We ran SOGGA11-X on CaS$_{2}$ [C2/c] and found that its theoretical minimum direct energy gap is 4.463 eV.
We ran HSE06 hybrid DFT on Na$_{2}$LaBiTeS$_{3}$ [Pm] (+1% uniaxial strain along [001], other dimensions held) and found that its theoretical minimum direct energy gap is 2.673 eV.
When ilmenite-type CaPbO$_{3}$ is calculated with PBE0, the theoretical minimum direct energy gap is 3.908 eV, the polycrystalline shear modulus in the Voigt-Reuss-Hill approximation is 50.56 GPa, the E$_{Hill}$ is 133.1 GPa, the C$_{11}$ is 218.3 GPa, the C$_{12}$ is 115.6 GPa and the C$_{13}$ is 73.12 GPa.
When Mg4Bi6O13 [Amm2] is calculated with HSE06 hybrid DFT, the theoretical minimum direct energy gap is 3.330 eV.
When PbZn$_{3}$SSe$_{3}$ [P3m1] (on the lattice of CdZn3SSe3) is calculated with DSH, the theoretical minimum direct energy gap is 2.507 eV.
We ran HSE06+D3(BJ) on ordered In$_{0.75}$Ga$_{0.25}$Se [R3m] (-1.5% biaxial strain in the (0001) plane) and found that its theoretical minimum direct energy gap is 1.437 eV, its E(ε) − E(0) is 3.799 meV atom⁻¹ and its mean in-plane normal stress in the tension-positive convention is -1.539 GPa.
When ordered Cd$_{0.25}$Hg$_{0.75}$Te [I$\bar{4}$2m] (at 2 GPa) is calculated with r2SCANh, the theoretical minimum direct energy gap is 0.441 eV.
When AgAlSe$_{2}$O$_{8}$ [C2/m] is calculated with GGA-PBEsol, the theoretical minimum direct energy gap is 1.460 eV.